{"formula": "a-Al2O3 with OH coverage of 7.2 nm⁻²", "case": "Cl atom (bonded to Mo) of intact adsorbed MoCl5, surface coverage 0.90 nm⁻²", "xc": "HSE06 ΔSCF on r2SCAN+rVV10 geometries", "remark": "its lab check passed, but had no case like this; one small patch, and a learned potential made the glass; the surface is metastable, as it has a lower form; less sure, as electrons probably drifted into a level that the hole pulls down", "binding energy Eb of the chlorine 2p3/2 level with respect to the vacuum level of the surface without adsorbates (calibrated to one measured line) [eV]": 204.49}
{"formula": "Ir(111)-(2×2)-O (θ = 1/4, fcc sites)", "case": "Cl atom (bonded to W, and to Ir of the surface; Cl-W 2.58 Å, Cl-surface Ir 2.40 Å) of intact adsorbed WOCl4, surface coverage 0.98 nm⁻²", "xc": "PBEsol ΔSCF on r2SCAN+rVV10 geometries", "remark": "its lab check passed, but had no case like this; partly dissociated, with a bond stretched by over 18%; at best metastable, as a reacted form is lower; a bond of the surface opens", "Cl 2p3/2 core-level binding energy relative to EF (calibrated against one experimental peak) [eV]": 198.12}